Simulation summary

Al2O3 [Cmc21] by GLLB-SC (remark: doubtful) → hole effective mass (harmonic mean over directions) 4.354 m_e
rock-salt CaTe [Fm-3m] by LDA → hole effective mass (harmonic mean over directions) 0.301 m_e
BST 50/50 (BaSrTi2O6) [P4/mmm, No. 123], 1:1 superlattice by r²SCAN (remark: doubtful) → hole effective mass (harmonic mean over directions) 1.192 m_e
germanium carbide (GeC) [P-6m2, No. 187] by LDA (remark: doubtful) → hole effective mass (harmonic mean over directions) 0.491 m_e
MgCdZn2O4 [P4/mmm], 1 + 1 superlattice by GGA-PBE (remark: doubtful: the gap is so narrow that the bands may be inverted) → hole effective mass (harmonic mean over directions) 0.643 m_e
gallium monophosphide (GaP) by GGA-PBEsol → hole effective mass (harmonic mean over directions) 0.208 m_e [experiment: hole mass = 0.5 m_e (zincblende, 300 K)]
InGa2AlAs4 [Pm] by r²SCAN → hole effective mass (harmonic mean over directions) 0.135 m_e
Sc2AlGaO6 [R3] by GGA-PBE (remark: doubtful) → hole effective mass (harmonic mean over directions) 1.325 m_e
AlGaB2P4 [P3m1], 1 + 1 superlattice by WC (remark: doubtful: the gap is so narrow that the bands may be inverted) → hole effective mass (harmonic mean over directions) 0.351 m_e
wurtzite AlP [P63mc] by GGA-PBEsol → hole effective mass (harmonic mean over directions) 0.436 m_e
AlGaN2 [P3m1, No. 156], 1:1 superlattice by GGA-PBEsol → hole effective mass (harmonic mean over directions) 0.649 m_e
Cd2MgZnSeTe3 [Pmm2, No. 25], 2:2 superlattice by GGA-PBE → hole effective mass (harmonic mean over directions) 0.252 m_e
CdZnSSe [P3m1, No. 156] by GGA-PBEsol → hole effective mass (harmonic mean over directions) 0.268 m_e
HfZrGeSiO8 [P2], 2 + 2 superlattice by r²SCAN → hole effective mass (harmonic mean over directions) 1.542 m_e
SrO2 [Cmcm] by PBE+D3 → hole effective mass (harmonic mean over directions) 1.604 m_e
ZnCdSeTe [Pmm2, No. 25], 1:1 superlattice by GGA-PBEsol → hole effective mass (harmonic mean over directions) 0.145 m_e